Simulation summary

An inhibitor layer of 1,2,4-triazole (bound by triazole + OH* → C2H2N3* + H2O) on amorphous Al2O3 surface with an OH density of 7.2 nm⁻² (A = 1.11 nm² per cell) was studied in HSE06-D3(BJ)//r2SCAN+rVV10 (remark: r2SCAN+rVV10 missed its lab check on layers' densities and losses; another form might fill its gaps; one patch of a glass that a learned potential made; sensitive to the site; some protons have moved; the slab has a lower form), where its saturation coverage θ_sat (filled until no sites remain or further molecules gain over 0.6 eV less than the first) equals 2.7 molecules per nm². The model's 3 Al atoms bonded to four O and one N in the amorphous Al2O3 in a stack of amorphous Si3N4 with an amorphous Al2O3 overlayer was studied in PBEsol on HSE06 geometries (remark: atoms' shifts narrowly missed their lab check; one small model of the interface; the frozen core made Al's shifts 12% off in test molecules), where its mean initial-state Al 2p BE shift vs. the mean line inside the a-Al2O3 equals -0.09 eV, its initial-state Al 2p XPS shift (minimum, referenced to the average peak position inside the amorphous Al2O3 film) equals -0.47 eV and its upper end of the range of initial-state Al 2p binding-energy shifts from the average line inside the a-Al2O3 equals 0.57 eV. the gas-phase silylation Nb(N(CH3)2)5 + SiH4 → Nb(N(CH3)2)4(SiH3) + HN(CH3)2 was studied in PBE0-D3(BJ)//ωB97X-D3(BJ) (remark: not checked against measurements), where its 298 K reaction enthalpy equals 38.5 kJ/mol. Within r2SCAN with HSE06 band edges, the point defect Fe_i in monoclinic hafnium oxide (No. 14) (remark: a lower state may be missing; such peaks were too low in GaN) is found to have a PL peak position for radiative hole capture by the +1 charge state of 2.15 eV. Ta on Si's site paired with interstitial Si in ditantalum silicide (No. 140) (lowest-energy configuration found) was studied in RPBE + dilute-defect thermodynamics with r2SCAN vibrations (remark: not checked against measurements), where its log10 of the equilibrium defect concentration per lattice site at 400 °C in the stoichiometric crystal equals -48.1, its log₁₀ of the thermal-equilibrium defect concentration per lattice site at 400 °C for an 0.2 at.% Si excess equals -52.7 and its log₁₀ of the thermal-equilibrium defect concentration per lattice site at 400 °C for an 0.2 at.% Ta excess equals -41.4. An In atom (bonded to 5 O; to 6 O without the defect; 2.34 Å from the defect) at an O vacancy (charge +2; the missing O was bonded to 3 In and 1 Ga; nearest metals Ga at 2.1 Å, In at 2.3 Å, In at 2.4 Å, In at 2.8 Å and Zn at 2.9 Å) in amorphous phase of In-Ga-Zn-O with 3:2:1 cation stoichiometry was studied in r²SCAN (remark: such values missed their lab check, which had only other elements; a learned potential made the glass; includes a lasting rearrangement of the glass), where its ¹¹⁵In nuclear quadrupole coupling constant (C_Q) equals 256 MHz and its electric field gradient asymmetry parameter equals 0.34. the gas-phase reaction Zr(CH3)2Cp2 → Zr(CH3)Cp2 + CH3 was studied in a collision-limit estimate on ωB97M-V//PBE0-D3(BJ) with Lindemann falloff (remark: not checked against measurements), where its log10 of an upper bound on the rate constant in s⁻¹ at 300 °C, in 100 Pa of N2 equals -5.0. The point defect Hg_Si in quartz (silica) (No. 154) (spin magnetic moments of 0 and 1 μB in charge states 0 and -1, respectively, metastable in charge state 0) was studied in r²SCAN (remark: a lower electronic state was found; such energies were too low in their lab check), where its vertical emission energy for radiative electron capture at charge state 0 equals 3.76 eV, its vertical photoionization energy for electron emission from charge state -1 equals 5.78 eV, its Eem for hole capture at q = -1 (vertical, if radiative) equals 0.83 eV and its E_opt (vertical), hole photoionization to the valence band from charge 0 equals 2.84 eV. Within LAK on r2SCAN geometries, an In atom (bonded to 4 O; to 5 O without the defect; 1.73 Å from the defect) at an O vacancy holding one H (charge -1; as H on metal; the missing O was bonded to 1 In and 2 Zn; nearest metals In at 1.7 Å, Zn at 1.8 Å, Zn at 1.9 Å, Zn at 2.5 Å and Zn at 3.2 Å) in amorphous InGaZnO4 with a low mass density of 5.24 g cm⁻³ (remark: such values missed their lab check, which had only other elements; a learned potential made the glass; metals trap two of the electrons, and in HSE06 such forms are almost never as stable as charge +1) is found to have a ¹¹⁵In nuclear quadrupole coupling constant (C_Q) of 336 MHz. Within r²SCAN, the point defect Ta_In in bixbyite indium oxide (+2 charge state, on the C2 indium site) is found to have an on-site spring constant k_min of tantalum in the most compliant direction of 28.7 eV/Å², a middle eigenvalue of the on-site force-constant matrix of Ta of 31.2 eV/Å² and an on-site force constant of Ta along the stiffest direction of 32.6 eV/Å². Within PBEsol, W_5 cluster adsorbed on Ti(0001) (most favorable adsorption geometry found, cluster unreacted with the surface) (remark: the same calculation in r2SCAN+rVV10 missed its lab check; the program warned about an electronic state; the slab's magnetism may be an artefact) is found to have a formation energy per atom relative to the bulk metal of 1.40 eV and an Eb = (E_slab + n E_atom − E_cluster/slab)/n of 7.75 eV. Within r2SCAN+rVV10//rev-vdW-DF2, adsorbed SiH3OC(CH3)(CHC(CH3)(O)) on Ir(211) (remark: the same calculation in rev-vdW-DF2 missed its lab check on binding energies; a lower, chelated state may have been missed; some starts fell apart, so it may be short-lived) is found to have a harmonic ΔG_ads at 200 °C, 10 Pa of -1.86 eV, a harmonic ΔG_ads at 300 °C, 10 Pa of -1.55 eV and a harmonic ΔG_ads at 400 °C, 10 Pa of -1.25 eV.